Computed values

compound, space group, case, functional, remark, result
B4 ZnO, -, "tellurium at the oxygen position (Te_O), charge +1, spin 1/2, about C1 symmetry, nucleus: Zn with 3 O at 1.93 to 1.94 Å and 1 Te at 2.53 Å, 2.53 Å from the atom with the most spin", r2SCAN on HSE06 geometries, -, quadrupole coupling eQVzz/h of ⁶⁷Zn 33.1 MHz; net spin on the atom (in its Voronoi cell) 0.036 electrons
pristine tungsten (110) surface, -, "one impact of a neutral 5 eV Cl atom, incidence along the surface normal, lateral distance 0.87 Å to an W atom at the top and 0.84 Å to an W atom 2.1 Å below the top, slab temperature 0 K", r2SCAN+rVV10 on r2SCAN geometries, "not checked against measurements; a longer run might end differently; one trajectory, not a mean", "lasting energy change (of the relaxed slab holding the Cl and whatever left it, at rest, over the untouched slab and the free projectile) -4.32 eV"
wurtzite GaN, P63mc, "Ag on Ga's site, charge 0, spin 1, about Cs symmetry, nucleus: Ga with 4 N at 1.92 to 1.95 Å, 3.85 Å from the atom with the most spin, mean of 2 alike", DFT-HSE06, the isotropic part lacks core polarization, principal ⁶⁹Ga hyperfine value (smallest in size) -7.97 MHz; principal ⁶⁹Ga hyperfine value (middle in size) -10.5 MHz; principal ⁶⁹Ga hyperfine value (largest in size) -11.9 MHz
excess Sb atom in non-crystalline La2O3, -, "for q = -1, averaged over cells with only the lowest-energy site of each counted", DFT-r2SCAN, this method missed its lab check; a learned potential made the glass, distance from Sb to its nearest atom 2.14 Å